Calculated properties

We ran r²SCAN on orthorhombic AlZn₂Zr₃ (Cmmm, no. 65) and found that its permittivity at 633 nm (ε1) is 1.3 and its permittivity at 633 nm (ε2) is 26.